Relaxed structures from a DFT study of atomic I adsorbed on Si-terminated CoSi2(111) precovered with 3.4 (EtCp) per nm²

They can include metastable forms and reference structures, such as a clean host or a free molecule. Learned potentials proposed many of the starting structures, and made any amorphous part.

A slab (C35Co48H45ISi96), relaxed in rev-vdW-DF2 with the first 72 atoms held:
225
Lattice="13.1029 0 0 -6.5515 11.3475 0 0 0 30" pbc="T T F"
Si 4.368 0 6
Si 10.919 0 6
Si 1.092 1.891 6
Si 7.643 1.891 6
Si -2.184 3.783 6
Si 4.368 3.783 6
Si 1.092 5.674 6
Si 7.643 5.674 6
Si -2.184 7.565 6
Si 4.368 7.565 6
Si -5.46 9.456 6
Si 1.092 9.456 6
Co 2.184 0 6.772
Co 8.735 0 6.772
Co -1.092 1.891 6.772
Co 5.46 1.891 6.772
Co 2.184 3.783 6.772
Co 8.735 3.783 6.772
Co -1.092 5.674 6.772
Co 5.459 5.674 6.772
Co -4.368 7.565 6.772
Co 2.184 7.565 6.772
Co -1.092 9.456 6.772
Co 5.459 9.456 6.772
Si 0 0 7.544
Si 6.551 0 7.544
Si 3.276 1.891 7.544
Si 9.827 1.891 7.544
Si 0 3.783 7.544
Si 6.551 3.783 7.544
Si -3.276 5.674 7.544
Si 3.276 5.674 7.544
Si 0 7.565 7.544
Si 6.551 7.565 7.544
Si -3.276 9.456 7.544
Si 3.276 9.456 7.544
Si 2.184 0 9.088
Si 8.735 0 9.088
Si -1.092 1.891 9.088
Si 5.46 1.891 9.088
Si 2.184 3.783 9.088
Si 8.735 3.783 9.088
Si -1.092 5.674 9.088
Si 5.459 5.674 9.088
Si -4.368 7.565 9.088
Si 2.184 7.565 9.088
Si -1.092 9.456 9.088
Si 5.459 9.456 9.088
Co 0 0 9.861
Co 6.551 0 9.861
Co 3.276 1.891 9.861
Co 9.827 1.891 9.861
Co 0 3.783 9.861
Co 6.551 3.783 9.861
Co -3.276 5.674 9.861
Co 3.276 5.674 9.861
Co 0 7.565 9.861
Co 6.551 7.565 9.861
Co -3.276 9.456 9.861
Co 3.276 9.456 9.861
Si 4.368 0 10.633
Si 10.919 0 10.633
Si 1.092 1.891 10.633
Si 7.643 1.891 10.633
Si -2.184 3.783 10.633
Si 4.368 3.783 10.633
Si 1.092 5.674 10.633
Si 7.643 5.674 10.633
Si -2.184 7.565 10.633
Si 4.368 7.565 10.633
Si -5.46 9.456 10.633
Si 1.092 9.456 10.633
Si 6.551 0.018 12.172
Si 3.236 1.892 12.182
Si 9.827 1.888 12.171
Si -0.011 3.777 12.166
Si 6.566 3.809 12.186
Si -3.265 5.66 12.183
Si 3.285 5.674 12.168
Si -0.019 7.562 12.179
Si 6.551 7.574 12.175
Si -3.281 9.466 12.171
Si 3.306 9.469 12.174
Si 6.549 11.323 12.185
Co 4.364 0.023 12.94
Co 4.378 3.764 12.935
Co 1.087 5.665 12.921
Co 1.104 9.462 12.893
Co 10.937 0.022 12.982
Co 1.034 1.883 12.97
Co 7.639 1.905 12.95
Co 10.928 3.752 12.982
Co 7.661 5.712 12.958
Co -2.212 7.567 12.974
Co 4.381 7.57 12.957
Co -5.448 9.435 12.963
Si 2.181 3.777 13.649
Si -1.082 9.474 13.629
Si 2.176 -0.001 13.675
Si 8.735 0.006 13.665
Si 5.468 1.898 13.743
Si 8.732 3.797 13.679
Si -1.088 5.666 13.664
Si 5.455 5.676 13.68
Si 2.189 7.566 13.653
Si 5.461 9.453 13.73
Si 11.989 1.889 13.833
Si 8.723 7.579 13.803
Si 4.37 0.037 15.236
Si 4.369 3.741 15.247
Si 1.115 5.663 15.217
Si 1.134 9.458 15.172
Si 10.943 0.038 15.32
Si 1.012 1.915 15.288
Si 7.659 1.894 15.259
Si 10.944 3.734 15.311
Si 7.62 5.763 15.281
Si -2.264 7.593 15.278
Si 4.316 7.581 15.315
Si 7.638 9.426 15.285
Co 2.162 0.014 15.945
Co 2.198 3.776 15.918
Co 8.73 3.837 15.942
Co 5.407 5.644 15.945
Co -1.108 5.683 15.932
Co 2.128 7.574 15.946
Co -1.068 9.457 15.89
Co 2.213 11.314 15.943
Co 5.453 9.473 16.01
Co 5.486 1.878 16.096
Co 11.971 1.925 16.338
Co 8.698 7.62 16.275
Si -0.03 7.566 16.508
Si 3.198 1.895 16.625
Si 6.567 3.857 16.573
Si -3.258 5.668 16.618
Si 0.059 11.265 16.567
Si -3.192 9.585 16.705
Si 6.572 11.305 16.671
Si 9.636 1.909 16.824
Si 0.072 3.912 16.762
Si 3.267 5.654 16.796
Si 6.365 7.527 16.851
Si 3.285 9.454 16.868
C 1.546 7.565 17.938
C -4.292 8.327 18.197
C -1.131 2.594 18.267
H 7.894 1.713 18.394
C -3.812 6.944 18.393
C -0.602 1.236 18.456
C 2.315 6.333 18.455
H 0.546 7.516 18.463
H 7.814 8.641 18.493
C 2.261 8.783 18.531
H 10.973 2.877 18.602
H 1.653 5.474 18.638
H 4.822 7.339 18.551
C 8.932 1.951 18.697
C -0.058 3.552 18.709
C -3.202 9.249 18.65
H 1.595 9.644 18.703
H 11.799 0.459 18.775
I 5.127 1.695 18.768
H 8.559 6.215 18.756
C 5.904 7.409 18.773
H 8.619 4.163 19.135
C -2.522 7.076 19.089
C 0.673 1.399 19.172
H -0.382 4.462 19.23
H -3.476 10.182 19.158
H 6.216 5.201 19.256
C -2.188 8.392 19.269
C 0.963 2.722 19.364
H -1.945 6.219 19.44
H -0.299 9.378 19.39
H 5.96 9.597 19.397
H 3.01 11.224 19.365
H 1.276 0.56 19.522
C 8.995 3.206 19.49
H 2.92 3.574 19.533
C 9.476 0.929 19.621
C 6.32 6.235 19.586
C 2.942 6.861 19.689
C 6.166 8.562 19.672
C 2.873 8.218 19.77
C -1.059 8.952 20.073
C 2.069 3.304 20.188
H 3.398 6.216 20.442
H 0.032 7.104 20.543
H 1.711 4.257 20.617
H -1.443 9.829 20.625
C 9.531 2.95 20.721
H 4.079 9.719 20.721
C 9.835 1.525 20.793
C 6.773 6.67 20.797
H 2.94 1.44 20.93
C 6.689 8.124 20.857
C 3.223 9.062 20.959
C -0.431 7.963 21.054
H 2.377 9.753 21.139
C 2.549 2.392 21.317
H -1.253 4.451 21.286
H -3.905 9.268 21.381
H 9.387 4.921 21.522
H 7.138 6.034 21.606
H 0.356 8.449 21.648
H 10.283 1.026 21.655
H -1.192 7.57 21.746
C 9.794 3.939 21.816
H 6.829 10.011 21.842
H 3.358 2.873 21.886
H 1.725 2.164 22.01
C 7.132 8.964 22.015
H 4.386 7.608 22.094
C -1.818 4.08 22.155
C 3.521 8.273 22.231
C -4.456 8.897 22.257
H -1.379 3.113 22.443
H -4.128 7.861 22.435
H 2.659 7.652 22.52
H 9.25 3.63 22.727
H 6.609 8.634 22.932
H -1.665 4.785 22.986
H 3.745 8.953 23.065
H -4.167 9.501 23.13

A slab (C35Co48H45ISi96), relaxed in rev-vdW-DF2 with the first 72 atoms held:
225
Lattice="13.1029 0 0 -6.5515 11.3475 0 0 0 30" pbc="T T F"
Si 4.368 0 6
Si 10.919 0 6
Si 1.092 1.891 6
Si 7.643 1.891 6
Si -2.184 3.783 6
Si 4.368 3.783 6
Si 1.092 5.674 6
Si 7.643 5.674 6
Si -2.184 7.565 6
Si 4.368 7.565 6
Si -5.46 9.456 6
Si 1.092 9.456 6
Co 2.184 0 6.772
Co 8.735 0 6.772
Co -1.092 1.891 6.772
Co 5.46 1.891 6.772
Co 2.184 3.783 6.772
Co 8.735 3.783 6.772
Co -1.092 5.674 6.772
Co 5.459 5.674 6.772
Co -4.368 7.565 6.772
Co 2.184 7.565 6.772
Co -1.092 9.456 6.772
Co 5.459 9.456 6.772
Si 0 0 7.544
Si 6.551 0 7.544
Si 3.276 1.891 7.544
Si 9.827 1.891 7.544
Si 0 3.783 7.544
Si 6.551 3.783 7.544
Si -3.276 5.674 7.544
Si 3.276 5.674 7.544
Si 0 7.565 7.544
Si 6.551 7.565 7.544
Si -3.276 9.456 7.544
Si 3.276 9.456 7.544
Si 2.184 0 9.088
Si 8.735 0 9.088
Si -1.092 1.891 9.088
Si 5.46 1.891 9.088
Si 2.184 3.783 9.088
Si 8.735 3.783 9.088
Si -1.092 5.674 9.088
Si 5.459 5.674 9.088
Si -4.368 7.565 9.088
Si 2.184 7.565 9.088
Si -1.092 9.456 9.088
Si 5.459 9.456 9.088
Co 0 0 9.861
Co 6.551 0 9.861
Co 3.276 1.891 9.861
Co 9.827 1.891 9.861
Co 0 3.783 9.861
Co 6.551 3.783 9.861
Co -3.276 5.674 9.861
Co 3.276 5.674 9.861
Co 0 7.565 9.861
Co 6.551 7.565 9.861
Co -3.276 9.456 9.861
Co 3.276 9.456 9.861
Si 4.368 0 10.633
Si 10.919 0 10.633
Si 1.092 1.891 10.633
Si 7.643 1.891 10.633
Si -2.184 3.783 10.633
Si 4.368 3.783 10.633
Si 1.092 5.674 10.633
Si 7.643 5.674 10.633
Si -2.184 7.565 10.633
Si 4.368 7.565 10.633
Si -5.46 9.456 10.633
Si 1.092 9.456 10.633
Si 6.552 0.018 12.172
Si 3.237 1.892 12.182
Si 9.828 1.888 12.172
Si -0.011 3.777 12.166
Si 6.567 3.809 12.186
Si -3.265 5.659 12.183
Si 3.285 5.674 12.168
Si -0.018 7.562 12.179
Si 6.551 7.574 12.175
Si -3.28 9.466 12.171
Si 3.307 9.469 12.174
Si 6.55 11.322 12.185
Co 4.364 0.022 12.94
Co 4.379 3.763 12.934
Co 1.088 5.665 12.921
Co 1.105 9.461 12.893
Co 10.938 0.021 12.983
Co 1.034 1.883 12.97
Co 7.64 1.905 12.95
Co 10.929 3.752 12.983
Co 7.662 5.712 12.959
Co -2.211 7.567 12.974
Co 4.382 7.57 12.957
Co -5.448 9.435 12.963
Si 2.181 3.776 13.649
Si -1.081 9.473 13.63
Si 2.176 -0.001 13.675
Si 8.736 0.005 13.665
Si 5.469 1.897 13.743
Si 8.732 3.797 13.679
Si -1.088 5.665 13.664
Si 5.455 5.676 13.678
Si 2.19 7.566 13.653
Si 5.462 9.452 13.732
Si 11.99 1.888 13.833
Si 8.723 7.579 13.803
Si 4.372 0.036 15.236
Si 4.369 3.74 15.246
Si 1.115 5.663 15.217
Si 1.135 9.457 15.172
Si 10.946 0.035 15.321
Si 1.013 1.914 15.287
Si 7.66 1.893 15.259
Si 10.945 3.733 15.312
Si 7.621 5.763 15.281
Si -2.262 7.593 15.278
Si 4.318 7.581 15.316
Si 7.639 9.426 15.284
Co 2.164 0.014 15.945
Co 2.198 3.775 15.917
Co 8.731 3.837 15.942
Co 5.407 5.643 15.943
Co -1.108 5.682 15.933
Co 2.129 7.574 15.946
Co -1.067 9.457 15.891
Co 2.215 11.313 15.944
Co 5.456 9.471 16.013
Co 5.487 1.877 16.096
Co 11.973 1.924 16.339
Co 8.7 7.62 16.275
Si -0.029 7.566 16.509
Si 3.199 1.895 16.625
Si 6.567 3.856 16.57
Si -3.257 5.667 16.618
Si 0.061 11.264 16.568
Si -3.19 9.585 16.705
Si 6.574 11.303 16.674
Si 9.638 1.908 16.825
Si 0.073 3.911 16.762
Si 3.267 5.653 16.794
Si 6.366 7.524 16.853
Si 3.288 9.453 16.868
C 1.549 7.565 17.938
C -4.289 8.333 18.196
C -1.128 2.592 18.268
H 7.895 1.717 18.397
C -3.817 6.948 18.393
C -0.596 1.235 18.457
C 2.317 6.332 18.454
H 0.549 7.516 18.463
H 7.816 8.653 18.484
C 2.265 8.782 18.531
H 10.976 2.874 18.604
H 1.655 5.473 18.638
H 4.828 7.338 18.557
C 8.935 1.952 18.699
C -0.056 3.552 18.708
C -3.196 9.25 18.652
H 1.599 9.643 18.705
H 11.805 0.457 18.778
I 5.13 1.692 18.769
H 8.55 6.222 18.754
C 5.911 7.391 18.776
H 8.627 4.164 19.141
C -2.526 7.074 19.089
C 0.678 1.4 19.172
H -0.381 4.462 19.23
H 6.197 5.174 19.234
H -3.466 10.184 19.16
C -2.186 8.388 19.269
C 0.967 2.724 19.364
H -1.954 6.214 19.44
H -0.295 9.37 19.389
H 5.994 9.572 19.427
H 3.01 11.223 19.362
H 1.284 0.562 19.521
C 9.002 3.206 19.493
H 2.924 3.577 19.53
C 9.479 0.927 19.62
C 6.314 6.203 19.575
C 2.947 6.86 19.687
C 6.188 8.53 19.689
C 2.88 8.217 19.768
C -1.053 8.942 20.072
C 2.072 3.308 20.186
H 3.404 6.214 20.439
H 0.033 7.088 20.531
H 1.715 4.263 20.613
H -1.434 9.817 20.63
C 9.541 2.947 20.723
H 4.095 9.712 20.714
C 9.841 1.521 20.792
C 6.771 6.618 20.792
H 2.943 1.446 20.934
C 6.705 8.072 20.869
C -0.423 7.948 21.046
C 3.237 9.06 20.954
H 2.395 9.756 21.136
C 2.554 2.4 21.317
H -1.235 4.433 21.293
H -3.873 9.173 21.401
H 9.406 4.917 21.526
H 7.127 5.968 21.593
H 0.369 8.429 21.636
H 10.29 1.02 21.653
H -1.181 7.556 21.742
C 9.808 3.933 21.82
H 3.363 2.882 21.884
H 6.872 9.945 21.876
H 1.729 2.174 22.011
C 7.16 8.892 22.037
H 4.392 7.602 22.09
C -1.803 4.066 22.16
C 3.532 8.272 22.228
C -4.428 8.801 22.275
H -1.37 3.095 22.448
H -4.115 7.759 22.443
H 2.667 7.657 22.52
H 9.261 3.626 22.73
H 6.635 8.559 22.95
H -1.647 4.768 22.992
H 3.762 8.953 23.06
H -4.128 9.392 23.153

A slab (C35Co48H45ISi96), relaxed in rev-vdW-DF2 with the first 72 atoms held:
225
Lattice="13.1029 0 0 -6.5515 11.3475 0 0 0 30" pbc="T T F"
Si 4.368 0 6
Si 10.919 0 6
Si 1.092 1.891 6
Si 7.643 1.891 6
Si -2.184 3.783 6
Si 4.368 3.783 6
Si 1.092 5.674 6
Si 7.643 5.674 6
Si -2.184 7.565 6
Si 4.368 7.565 6
Si -5.46 9.456 6
Si 1.092 9.456 6
Co 2.184 0 6.772
Co 8.735 0 6.772
Co -1.092 1.891 6.772
Co 5.46 1.891 6.772
Co 2.184 3.783 6.772
Co 8.735 3.783 6.772
Co -1.092 5.674 6.772
Co 5.459 5.674 6.772
Co -4.368 7.565 6.772
Co 2.184 7.565 6.772
Co -1.092 9.456 6.772
Co 5.459 9.456 6.772
Si 0 0 7.544
Si 6.551 0 7.544
Si 3.276 1.891 7.544
Si 9.827 1.891 7.544
Si 0 3.783 7.544
Si 6.551 3.783 7.544
Si -3.276 5.674 7.544
Si 3.276 5.674 7.544
Si 0 7.565 7.544
Si 6.551 7.565 7.544
Si -3.276 9.456 7.544
Si 3.276 9.456 7.544
Si 2.184 0 9.088
Si 8.735 0 9.088
Si -1.092 1.891 9.088
Si 5.46 1.891 9.088
Si 2.184 3.783 9.088
Si 8.735 3.783 9.088
Si -1.092 5.674 9.088
Si 5.459 5.674 9.088
Si -4.368 7.565 9.088
Si 2.184 7.565 9.088
Si -1.092 9.456 9.088
Si 5.459 9.456 9.088
Co 0 0 9.861
Co 6.551 0 9.861
Co 3.276 1.891 9.861
Co 9.827 1.891 9.861
Co 0 3.783 9.861
Co 6.551 3.783 9.861
Co -3.276 5.674 9.861
Co 3.276 5.674 9.861
Co 0 7.565 9.861
Co 6.551 7.565 9.861
Co -3.276 9.456 9.861
Co 3.276 9.456 9.861
Si 4.368 0 10.633
Si 10.919 0 10.633
Si 1.092 1.891 10.633
Si 7.643 1.891 10.633
Si -2.184 3.783 10.633
Si 4.368 3.783 10.633
Si 1.092 5.674 10.633
Si 7.643 5.674 10.633
Si -2.184 7.565 10.633
Si 4.368 7.565 10.633
Si -5.46 9.456 10.633
Si 1.092 9.456 10.633
Si 0.019 0.013 12.171
Si 6.547 -0.001 12.163
Si 3.298 1.863 12.172
Si 9.831 1.896 12.161
Si -0.008 3.796 12.173
Si 6.532 3.784 12.181
Si -3.282 5.705 12.172
Si 3.292 5.696 12.18
Si -0.011 7.553 12.179
Si 6.558 7.579 12.17
Si -3.282 9.455 12.176
Si 3.256 9.464 12.183
Co 1.116 1.923 12.935
Co 7.648 1.888 12.924
Co -2.196 3.806 12.932
Co 1.111 5.658 12.944
Co 7.633 5.679 12.94
Co 4.388 11.336 12.944
Co 4.334 3.779 12.962
Co -2.18 7.593 12.996
Co 4.383 7.604 12.972
Co 1.045 9.449 12.963
Co 7.633 9.465 12.966
Co -2.161 11.318 12.989
Si -1.088 1.907 13.61
Si 2.189 11.343 13.628
Si 2.187 0.002 13.658
Si 5.472 1.884 13.667
Si 8.726 3.797 13.682
Si -1.093 5.689 13.671
Si 5.456 5.682 13.651
Si 2.185 7.572 13.657
Si 8.719 7.567 13.689
Si 2.186 3.786 13.771
Si -1.102 9.452 13.821
Si 5.482 9.465 13.778
Si 10.987 0 15.244
Si 1.167 1.946 15.236
Si 7.71 1.91 15.226
Si 10.83 3.829 15.242
Si 1.112 5.633 15.233
Si 4.294 3.709 15.275
Si 7.612 5.684 15.284
Si 4.441 7.608 15.294
Si -2.214 7.653 15.35
Si -5.443 9.458 15.304
Si 1.055 9.484 15.269
Si -2.124 11.289 15.328
Co 2.23 0.025 15.909
Co 8.804 0.001 15.88
Co -1.061 1.94 15.853
Co 5.52 1.86 15.933
Co 5.396 5.623 15.913
Co -1.087 5.738 15.943
Co 2.191 7.558 15.93
Co 8.684 3.812 16.045
Co 8.692 7.535 15.957
Co 5.495 9.47 16.168
Co 2.145 3.761 16.287
Co -1.079 9.493 16.323
Si 0.082 0.13 16.541
Si -0.15 3.832 16.535
Si 6.499 3.762 16.532
Si 3.262 5.703 16.559
Si 0.051 7.539 16.62
Si 3.217 9.455 16.567
Si 3.383 1.807 16.745
Si 9.889 1.865 16.661
Si 6.697 0.107 16.77
Si -3.226 5.714 16.774
Si 6.516 7.46 16.874
Si -3.418 9.469 16.859
C 8.636 3.784 18.12
C 2.013 2.962 18.252
C -0.95 10.07 18.271
H 1.02 2.515 18.363
C -0.383 8.696 18.365
C 9.411 2.506 18.454
C 2.303 4.353 18.519
H 7.661 3.814 18.641
C 9.519 4.948 18.572
H 1.518 5.105 18.644
H 6.105 5.867 18.575
H 3.844 7.323 18.602
H -4.945 8.878 18.552
C 3.217 2.178 18.683
H -1.935 10.304 18.68
I 5.707 10.484 18.711
C 0.129 11.017 18.714
C 6.096 6.959 18.784
H -1.06 7.939 18.769
C -3.93 9.249 18.791
H 8.794 1.728 18.924
C 0.922 8.861 19.031
H -2.894 7.264 19.123
H 3.091 1.207 19.17
C 10.581 2.966 19.234
C 3.559 4.395 19.25
H -0.834 5.699 19.243
H 8.98 5.705 19.155
C 4.732 7.359 19.233
H 6.372 0.548 19.283
H 6.124 2.539 19.271
C 4.098 3.141 19.344
C -2.445 4.32 19.302
H 1.567 8.026 19.312
C 1.199 10.177 19.265
H 2.996 11.305 19.339
C -3.146 8.236 19.533
H -4.642 11.248 19.593
H 11.309 2.273 19.663
H 3.989 5.3 19.669
C -4.016 10.374 19.752
C 5.357 2.75 20.043
C -1.399 5.125 20.007
C 6.935 7.247 19.983
C 2.372 10.705 20.02
H 8.003 7.071 20.058
H 0.115 3.571 20.28
H 3.004 9.86 20.33
C 4.784 7.766 20.531
H 5.179 1.786 20.553
H 6.148 4.727 20.565
H -1.902 5.885 20.633
C -2.801 8.724 20.757
C -0.433 4.318 20.872
C -3.353 10.062 20.908
H 7.949 1.081 20.97
C 5.896 3.769 21.043
C 6.159 7.701 21.007
H 3.934 8.094 21.133
C 8.549 0.2 21.245
H 0.311 4.976 21.345
H 6.809 3.392 21.527
H -2.196 8.208 21.505
H 9.456 0.566 21.749
H -0.972 3.784 21.67
H 5.444 0.062 21.82
H 5.154 3.979 21.83
H 2.924 0.568 21.928
H 6.854 10.234 21.936
H 1.415 10.957 21.969
C -3.213 10.914 22.134
C 6.606 8.113 22.375
H 7.685 7.913 22.478
H 5.247 9.819 22.578
C -1.762 11.033 22.619
C 6.322 9.596 22.659
H -1.365 10.056 22.932
H -3.826 10.49 22.95
H 6.094 7.496 23.136
H 4.867 0.37 23.477
H 6.647 9.876 23.672

A slab (C35Co48H45ISi96), relaxed in rev-vdW-DF2 with the first 72 atoms held:
225
Lattice="13.1029 0 0 -6.5515 11.3475 0 0 0 30" pbc="T T F"
Si 4.368 0 6
Si 10.919 0 6
Si 1.092 1.891 6
Si 7.643 1.891 6
Si -2.184 3.783 6
Si 4.368 3.783 6
Si 1.092 5.674 6
Si 7.643 5.674 6
Si -2.184 7.565 6
Si 4.368 7.565 6
Si -5.46 9.456 6
Si 1.092 9.456 6
Co 2.184 0 6.772
Co 8.735 0 6.772
Co -1.092 1.891 6.772
Co 5.46 1.891 6.772
Co 2.184 3.783 6.772
Co 8.735 3.783 6.772
Co -1.092 5.674 6.772
Co 5.459 5.674 6.772
Co -4.368 7.565 6.772
Co 2.184 7.565 6.772
Co -1.092 9.456 6.772
Co 5.459 9.456 6.772
Si 0 0 7.544
Si 6.551 0 7.544
Si 3.276 1.891 7.544
Si 9.827 1.891 7.544
Si 0 3.783 7.544
Si 6.551 3.783 7.544
Si -3.276 5.674 7.544
Si 3.276 5.674 7.544
Si 0 7.565 7.544
Si 6.551 7.565 7.544
Si -3.276 9.456 7.544
Si 3.276 9.456 7.544
Si 2.184 0 9.088
Si 8.735 0 9.088
Si -1.092 1.891 9.088
Si 5.46 1.891 9.088
Si 2.184 3.783 9.088
Si 8.735 3.783 9.088
Si -1.092 5.674 9.088
Si 5.459 5.674 9.088
Si -4.368 7.565 9.088
Si 2.184 7.565 9.088
Si -1.092 9.456 9.088
Si 5.459 9.456 9.088
Co 0 0 9.861
Co 6.551 0 9.861
Co 3.276 1.891 9.861
Co 9.827 1.891 9.861
Co 0 3.783 9.861
Co 6.551 3.783 9.861
Co -3.276 5.674 9.861
Co 3.276 5.674 9.861
Co 0 7.565 9.861
Co 6.551 7.565 9.861
Co -3.276 9.456 9.861
Co 3.276 9.456 9.861
Si 4.368 0 10.633
Si 10.919 0 10.633
Si 1.092 1.891 10.633
Si 7.643 1.891 10.633
Si -2.184 3.783 10.633
Si 4.368 3.783 10.633
Si 1.092 5.674 10.633
Si 7.643 5.674 10.633
Si -2.184 7.565 10.633
Si 4.368 7.565 10.633
Si -5.46 9.456 10.633
Si 1.092 9.456 10.633
Si 0.003 0.018 12.168
Si 3.268 1.889 12.173
Si 9.814 1.9 12.186
Si 0.005 3.798 12.173
Si 6.539 3.774 12.172
Si -3.268 5.671 12.167
Si 3.284 5.651 12.184
Si 0.002 7.579 12.179
Si 6.527 7.562 12.177
Si -3.254 9.485 12.167
Si 3.28 9.467 12.171
Si 0.006 11.325 12.175
Co 7.636 5.666 12.918
Co -2.181 7.585 12.931
Co -5.451 9.465 12.891
Co 4.394 0.027 12.988
Co 10.93 0.03 12.952
Co 1.076 1.904 12.966
Co 7.605 1.885 12.956
Co 4.377 3.748 12.971
Co -2.172 3.771 12.996
Co 1.104 5.702 12.952
Co 4.335 7.558 12.973
Co 1.109 9.438 12.978
Si 2.184 0.012 13.649
Si 8.724 3.778 13.639
Si -1.089 5.691 13.634
Si -4.368 7.571 13.642
Si 5.468 9.465 13.623
Si 8.743 0.006 13.66
Si 2.175 3.792 13.679
Si 5.453 5.657 13.681
Si -1.082 9.467 13.706
Si -1.079 1.905 13.788
Si 5.458 1.889 13.811
Si 2.178 7.562 13.799
Si 7.651 5.694 15.199
Si -2.282 7.631 15.239
Si -5.393 9.459 15.171
Si 10.997 0.006 15.25
Si 4.406 0.059 15.327
Si 7.619 1.847 15.262
Si 1.093 1.908 15.3
Si 4.346 3.704 15.291
Si -2.12 3.756 15.339
Si 1.063 5.701 15.278
Si 4.296 7.566 15.286
Si 1.147 9.424 15.294
Co 2.217 0.016 15.906
Co 2.137 3.825 15.946
Co 8.729 3.781 15.904
Co -1.139 5.727 15.884
Co 5.517 9.417 15.882
Co 2.263 11.328 15.924
Co 5.439 5.651 15.969
Co 8.662 7.581 15.964
Co -1.081 9.498 15.988
Co -1.055 1.883 16.176
Co 5.478 1.875 16.286
Co 2.158 7.564 16.299
Si 9.775 1.899 16.561
Si 6.581 3.836 16.57
Si 3.283 5.616 16.623
Si 6.518 7.537 16.568
Si -0.139 7.596 16.55
Si -6.465 11.226 16.585
Si 9.817 5.673 16.661
Si -3.268 9.507 16.734
Si 3.14 1.926 16.835
Si 3.404 9.528 16.752
Si 0.127 11.265 16.761
Si -0.023 3.888 16.864
C 8.321 7.556 18.01
C 5.628 1.256 18.239
C 6.086 2.672 18.302
C 2.054 8.206 18.256
C 9.196 6.352 18.42
C 2.522 6.833 18.42
C -4.016 8.813 18.449
H -0.554 5.516 18.482
H 1.038 8.502 18.537
H 4.645 0.955 18.603
H 1.644 2.386 18.581
H 7.366 7.501 18.578
C 6.764 0.405 18.719
I 12.347 1.01 18.75
H 5.355 3.396 18.673
H 10.395 3.985 18.748
C -0.464 4.432 18.741
H 1.795 6.061 18.678
C 3.178 9.106 18.675
C 2.703 2.121 18.773
H -4.668 9.607 18.846
H 8.618 5.528 18.874
C 7.401 2.618 18.958
H 3.494 4.215 19.146
C 3.813 6.923 19.125
C 7.777 1.331 19.219
H 7.984 3.501 19.221
H 6.096 9.158 19.224
H 2.914 10.007 19.227
H 9.657 0.368 19.296
C -1.784 4.045 19.324
C -2.894 6.955 19.321
C 4.189 8.225 19.285
H -0.008 10.852 19.301
H 4.394 6.061 19.448
C -2.972 8.304 19.374
H 2.305 0.005 19.507
C 3.361 3.208 19.538
H -1.744 10.015 19.532
C 2.741 0.976 19.721
C 0.45 4.351 19.92
H 1.518 4.536 19.902
H -2.17 6.356 19.87
C 8.999 0.937 19.968
C 5.408 8.735 19.983
H 9.573 1.838 20.215
C -2.128 9.22 20.197
H 6.421 6.809 20.277
H -0.298 8.03 20.268
H 5.119 9.603 20.603
C -1.673 3.901 20.679
C 3.715 2.772 20.783
C 3.325 1.373 20.887
C 6.127 7.703 20.852
H -2.784 9.754 20.91
C -0.272 4.068 21.035
C -0.986 8.549 20.954
H 1.631 10.545 21.032
C 8.716 0.136 21.244
H 9.362 3.623 21.17
H 7.043 8.128 21.289
H 6.44 3.006 21.431
H 4.48 4.614 21.542
H -0.407 9.288 21.526
C 10.331 3.724 21.685
H 5.479 7.362 21.674
H -1.362 7.798 21.665
H 3.475 0.751 21.771
H 3.106 11.223 21.752
H 8.1 0.721 21.945
C 4.374 3.566 21.87
H 0.132 3.985 22.046
H -3.088 5.835 22.141
H 10.485 2.788 22.255
C 5.745 3.011 22.284
H 5.659 1.974 22.644
C 10.241 4.898 22.672
H 3.714 3.587 22.756
H 6.189 3.613 23.091
H -1.917 5.038 23.216
H 9.446 4.724 23.412
